DFT results

Formula; Space group; Method; Result
C₁₆H₁₆ClNO₂S; P1̄; r2SCAN+rVV10 shifted to the HSE06 gap; "refractive index at 589 nm (nearly perpendicular to the bc plane) 1.70; refractive index at 589 nm (at 24° from b) 1.81; refractive index at 589 nm (at 25° from c) 2.11"
SrScTiPt₂; I4̄m2; r2SCAN; "plasma frequency 2.40 eV; rms Fermi velocity 2.73 ×10⁵ m/s; resistivity times mean free path 26.1 ×10⁻¹⁶ Ω m²; lowest plasma frequency 1.86 eV; highest plasma frequency 2.63 eV; resistivity times mean free path along best axis 22.3 ×10⁻¹⁶ Ω m²"
LaPt₄Ga₆; P6̄m2; r2SCAN; formation energy -0.84 eV/atom
Ni₂AuIn; Fm3̄m; r2SCAN; "unscreened plasma energy of free electrons 6.22 eV; lowest plasmon 12.28 eV; plasmonic quality −ε1/ε2 at 633 nm 0.32; sunlight absorbed by an opaque piece 39 %; daylight through a 10 nm film 37 %; mean interband ε2 from 800 to 2500 nm 18"
Te3Cl2; P21/c; r2SCAN + SOC; "valence spin splitting 0.00 meV; valence spin splitting coefficient α 0.00 eV Å; conduction spin splitting 0.00 meV; conduction spin splitting coefficient α 0.00 eV Å"
Ba2NiRhZn6; R-3m; r2SCAN; "absorption of a small sphere in water (400 to 700 nm) 19 μm²/μm³; absorption of a small sphere in water (700 to 1350 nm) 8.5 μm²/μm³"
Ag₂Mg₂TeO₆; C2/m; r2SCAN; "mean Bader charge (Ag) 0.59 e; mean Bader charge (Mg) 1.76 e; mean Bader charge (Te) 3.37 e; mean Bader charge (O) -1.35 e"
CaRh3Sb2; C2/m; r2SCAN; "states at the Fermi level per eV per atom of its element (Ca 3d) 0.21; states at the Fermi level per eV per atom of its element (Rh 4d) 0.55; states at the Fermi level per eV per atom of its element (Sb 5s) 0.025; states at the Fermi level per eV per atom of its element (Sb 5p) 0.31"